Calculated properties

Task: estimate the r2SCAN+rVV10 result for C₅H₆N₄O₅ [P2₁/c, monoclinic].
Answer: number of 2p electrons per carbon atom in filled states 2.7, occupied C 2p band centre relative to the VBM -5.11 eV, number of 1s electrons per hydrogen atom in filled states 0.6, occupied H 1s band centre relative to the VBM -6.66 eV, number of 2p electrons per oxygen atom in filled states 4.5 and occupied O 2p band centre relative to the VBM -3.14 eV

Q: What does r²SCAN give for Sr₂Ni₂Zn₁₅ [R-3m, rhombohedral]?
A: The number of 3d electrons per nickel atom in filled states is 9.1, the EF-referenced center of mass of the occupied Ni 3d partial DOS is -1.44 eV, the number of 3d electrons per zinc atom in filled states is 10 and the EF-referenced center of mass of the occupied Zn 3d partial DOS is -7.66 eV.

Q: What does r2SCAN+rVV10 give for CsRb₂Ag₃Sb₂ [R-3m, rhombohedral]?
A: The number of 5p electrons per cesium atom in filled states is 6.0, the occupied Cs 5p band centre relative to the VBM is -9.25 eV, the number of 4p electrons per rubidium atom in filled states is 6.0, the occupied Rb 4p band centre relative to the VBM is -11.60 eV, the number of 4d electrons per silver atom in filled states is 9.9 and the occupied Ag 4d band centre relative to the VBM is -3.87 eV.

Q: What does r2SCAN+rVV10 give for Sr₂Pt₃AuBi₄ [P-4m2, tetragonal]?
A: The number of 6p electrons per bismuth atom in filled states is 3.6 and the EF-referenced center of mass of the occupied Bi 6p partial DOS is -3.50 eV.

Task: estimate the r²SCAN result for pentatitanium trisilicide (Ti₅Si₃) [I4/mcm, tetragonal].
Answer: number of 3d electrons per titanium atom in filled states 3.0, EF-referenced center of mass of the occupied Ti 3d partial DOS -1.48 eV, number of 3p electrons per silicon atom in filled states 3.2 and EF-referenced center of mass of the occupied Si 3p partial DOS -3.09 eV

Q: What does r²SCAN give for Sr2NiAuIn4 [Amm2]?
A: The number of 3d electrons per nickel atom in filled states is 9.0, the EF-referenced center of mass of the occupied Ni 3d partial DOS is -1.48 eV, the number of 5d electrons per gold atom in filled states is 9.6, the EF-referenced center of mass of the occupied Au 5d partial DOS is -5.13 eV, the number of 5s electrons per indium atom in filled states is 1.3 and the EF-referenced center of mass of the occupied In 5s partial DOS is -5.50 eV.

Q: What does r2SCAN+rVV10 give for C₁₇H₁₄Cl₂O₃ [P-1, triclinic]?
A: The number of 3p electrons per chlorine atom in filled states is 5.1 and the occupied Cl 3p band centre relative to the VBM is -3.95 eV.

Q: What does r²SCAN give for Sr2InRuO6 [P21/c]?
A: The number of 5s electrons per indium atom in filled states is 0.5, the occupied In 5s band centre relative to the VBM is -6.21 eV, the number of 5p electrons per indium atom in filled states is 0.7, the occupied In 5p band centre relative to the VBM is -4.09 eV, the number of 4d electrons per ruthenium atom in filled states is 5.5 and the occupied Ru 4d band centre relative to the VBM is -4.16 eV.